Simulation summary

* PdPbBr6 [R-3m]: GLLB-SC hole mass (harmonic mean over directions) 0.667 m_e
* HgZnSeTe [R3m]: HSE (remark: doubtful: the gap is so narrow that the bands may be inverted) hole mass (harmonic mean over directions) 0.097 m_e
* Fr2AgAsCl6 [Fm-3m]: MS-B86bl hole mass (harmonic mean over directions) 0.491 m_e
* SrPbO2 [Pmc21]: r²SCAN hole mass (harmonic mean over directions) 0.406 m_e
* Cs3BS2O [Pm]: r²SCAN+D3(BJ) (remark: doubtful) hole mass (harmonic mean over directions) 4.915 m_e
* InGa2Al3Sb6 [Pmm2]: r²SCAN hole mass (harmonic mean over directions) 0.246 m_e
* SrCa2As2 [P-3m1]: r²SCAN+SOC hole mass (harmonic mean over directions) 0.613 m_e
* MgSc2SnO6 [R3]: GGA-PBEsol (remark: doubtful) hole mass (harmonic mean over directions) 5.474 m_e
* Na2LaBiSe4 [P2/m]: LDA (VWN) hole mass (harmonic mean over directions) 0.480 m_e
* PN2Br5 [P1]: rVV10 (remark: doubtful) hole mass (harmonic mean over directions) 3.106 m_e
* MgZn5S3Se3 [P3m1]: r²SCAN hole mass (harmonic mean over directions) 0.405 m_e
* PbSi4C5 [I-4]: v2-sregTM hole mass (harmonic mean over directions) 1.106 m_e